First-principles data

| Formula | Symmetry | Theory | Volume [Å³ per atom] |
|---|---|---|---|
| Ba2CdP2 | No. 36 | DFT (PBEsol) | 29.5 |